At the r2SCAN level, intermetallic YMnIn<sub>5</sub> (P4/mmm) shows a cell volume per atom of 23.7 Å^3/atom.
According to r2SCAN, Ta<sub>5</sub>B<sub>2</sub>As (I4/mcm) has a Re ε<sub>r</sub> at 633 nm wavelength of 3.3 and an imaginary permittivity ε″ at 633 nm of 22.
At the r2SCAN+rVV10 level, TiC<sub>2</sub>N<sub>6</sub>H<sub>12</sub>F<sub>6</sub> (C2/m) shows an electron DOS effective mass of 45 m₀, a N<sub>c</sub> at 300 K of 7.6e+21 cm^-3, an energy separation between the two lowest conduction bands of 0.00 eV, an effective mass of a hole (m*<sub>h</sub>) of 2.5 m₀, a m*<sub>DOS</sub>,h of 4.4 m₀ and an effective density of states in the valence band at 300 K of 2.3e+20 cm^-3.
At the r2SCAN level, scandium oxide (Sc<sub>4</sub>O) (Pm-3m) shows an average Bader charge of Sc of 0.40 e and an average Bader charge of O of -1.61 e.
At the r2SCAN level, copper gold aluminum selenide (CuAuAl<sub>2</sub>Se<sub>4</sub>) (I-42m) shows an elastic shear modulus of 18.1 GPa, an E-modulus of 50.0 GPa, a Poisson's ratio σ of 0.38, a density of 5.72 g cm⁻³, a bulk modulus (K) of 70.2 GPa and a universal elastic anisotropy (A<sub>U</sub>) of 0.43.
According to r2SCAN+rVV10, C<sub>10</sub>H<sub>5</sub>FN<sub>2</sub> (P-1) has an electric field gradient (EFG) V<sub>zz</sub> at fluorine nuclei of 27.0 ×10²¹ V/m² and an electric field gradient asymmetry η at the fluorine nucleus of 0.25.
According to r2SCAN+rVV10, Ba<sub>2</sub>CuAsP (Cmc2<sub>1</sub>) has a volume-normalized absorption cross section of a small nanosphere in water (400–700 nm) of 15 μm²/μm³ and a volume-normalized absorption cross section of a small nanosphere in water (700–1350 nm) of 7.9 μm²/μm³.
According to r2SCAN, titanium sulfide (Ti<sub>2</sub>S<sub>3</sub>) (P-31c) has an avg. Im ε<sub>inter</sub> for λ from 800 to 2500 nm of 20.
At the r2SCAN level, CsCl-type CsAu shows an electron DOS effective mass of 0.63 m₀, a N<sub>c</sub> at 300 K of 1.3e+19 cm^-3, an energy separation between the two lowest conduction bands of 2.93 eV, an effective mass of a hole (m*<sub>h</sub>) of 0.24 m₀, a m*<sub>DOS</sub>,h of 0.22 m₀ and an effective density of states in the valence band at 300 K of 2.6e+18 cm^-3.
At the r2SCAN+U level, calcium aluminum molybdenum oxide (Ca<sub>2</sub>AlMoO<sub>6</sub>) (P2<sub>1</sub>/c) shows an electric field gradient (EFG) V<sub>zz</sub> at calcium nuclei of -2.22 ×10²¹ V/m², an electric field gradient asymmetry η at the calcium nucleus of 0.24, a Ca quadrupolar coupling magnitude of 2.19 MHz, a highest zero-field quadrupole resonance frequency of the Ca nuclei of 0.467 MHz, an electric field gradient (EFG) V<sub>zz</sub> at aluminum nuclei of 1.53 ×10²¹ V/m² and an electric field gradient asymmetry η at the aluminum nucleus of 0.26.
At the r2SCAN+rVV10 level, potassium rhodium chloride (K<sub>3</sub>Rh<sub>2</sub>Cl<sub>9</sub>) (P6<sub>3</sub>/mmc) shows an ab-plane effective electron mass of 1.6 m₀ and a m<sub>e</sub>* along c of 1.2 m₀.
At the r2SCAN level, ErMo<sub>2</sub>SbO<sub>9</sub> (C2/c) shows a m* of holes at 11° from the a-axis of 6.7 m₀ and a hole effective mass m<sub>h</sub>* at 11° from the (001) normal of 18 m₀.
At the r2SCAN level, intermetallic Ni<sub>3</sub>PdGa<sub>3</sub>Al (R3) shows a DOS at E<sub>F</sub> of 0.30 per eV per atom.
According to r2SCAN, intermetallic Sc<sub>6</sub>CoIr<sub>5</sub> (Cmmm) has an average Bader charge of Sc of 1.60 e, an average Bader charge of Co of -0.80 e and an average Bader charge of Ir of -1.76 e.
At the r2SCAN level, thallium cadmium zinc fluoride (Tl<sub>2</sub>CdZnF<sub>6</sub>) (P4/mmm) shows an electric field gradient (EFG) V<sub>zz</sub> at thallium nuclei of -0.54 ×10²¹ V/m², an electric field gradient asymmetry η at the thallium nucleus of 0.00, an electric field gradient (EFG) V<sub>zz</sub> at cadmium nuclei of 8.19 ×10²¹ V/m², an electric field gradient asymmetry η at the cadmium nucleus of 0.00, an electric field gradient (EFG) V<sub>zz</sub> at zinc nuclei of -6.06 ×10²¹ V/m² and an electric field gradient asymmetry η at the zinc nucleus of 0.00.
According to r2SCAN, Ti3PdN (Cmcm) has a colour parameter L* of 79, a colour parameter a* of 2, a CIE 1976 b* coordinate of 7 and a C* of 7.
At the r2SCAN level, intermetallic Ca<sub>5</sub>CuIn<sub>4</sub> (P4/mmm) shows a Re ε<sub>r</sub> at 633 nm wavelength of -7.9 and an imaginary permittivity ε″ at 633 nm of 10.
At the HSE06 level, Pa(SO<sub>4</sub>)<sub>2</sub>I (P-3m1) shows a calculated minimum direct band gap of 1.78 eV, a calculated E<sub>g</sub> (with SOC) of 1.34 eV and a calculated smallest same-k valence-to-conduction gap with SOC of 1.34 eV.
According to r2SCAN, intermetallic CaNiGa<sub>3</sub> (Cmcm) has an imaginary part of the interband dielectric function at 0.5 eV of 52, an imaginary part of the interband dielectric function at 0.75 eV of 54, an imaginary part of the interband dielectric function at 1 eV of 35, an imaginary part of the interband dielectric function at 1.25 eV of 32, an imaginary part of the interband dielectric function at 1.5 eV of 27 and an imaginary part of the interband dielectric function at 2 eV of 19.
According to r2SCAN, GaTi4Se8 (F-43m) has a gallium 4s occupation number per atom of 1.1, a barycentre of the filled part of the Ga 4s band referenced to the Fermi energy of -8.06 eV, a gallium 4p occupation number per atom of 1.7, a titanium 3d occupation number per atom of 2.7, a barycentre of the filled part of the Ti 3d band referenced to the Fermi energy of -2.60 eV and a selenium 4p occupation number per atom of 4.6.
According to r2SCAN, matlockite-type SrClF has an average Bader volume of Sr of 16.9 Å³, an average Bader volume of Cl of 29.0 Å³ and an average Bader volume of F of 13.5 Å³.
At the r2SCAN+rVV10 level, CdB<sub>3</sub>O<sub>3</sub>(OH)<sub>5</sub>·H<sub>2</sub>O (P-1) shows an average electron effective mass of 0.57 m₀.
According to r2SCAN+rVV10, silver iron tin selenide (Ag<sub>2</sub>FeSnSe<sub>4</sub>) (Pmn2<sub>1</sub>) has a silver 4d occupation number per atom of 9.8, an Ag 4d-band center vs. VBM (occupied states) of -3.77 eV, an iron 3d occupation number per atom of 6.4, a Fe 3d-band center vs. VBM (occupied states) of -3.24 eV, a tin 5s occupation number per atom of 1.3 and a Sn 5s-band center vs. VBM (occupied states) of -8.44 eV.
According to r2SCAN, intermetallic CaAg<sub>2</sub>Al<sub>3</sub> (P6/mmm) has a spectral reflectance R(λ) at 450 nm of 57 %, a spectral reflectance R(λ) at 550 nm of 58 %, a spectral reflectance R(λ) at 633 nm of 64 % and a spectral reflectance R(λ) at 650 nm of 65 %.